compound; space group; system; theory; remark; on-site force constant of Cl (softest direction) [eV/Å²]; on-site force constant of Cl (intermediate direction) [eV/Å²]; on-site force constant of Cl (stiffest direction) [eV/Å²]
C; Fd-3m; chlorine interstitial defect, charge state -1; hybrid DFT (HSE06); from a small supercell, whose images affect the defect strongly; 16.5; 53.3; 96.5